Simulation summary

tetragonal rutile tin dioxide, H substituting for O (H_O), charge +1
functional: PBEsol
distance from H to Sn (the 2 nearest Sn): 2.13 Å
distance from H to Sn (the 3rd nearest Sn): 2.18 Å
distance from H to O (the nearest O): 2.55 Å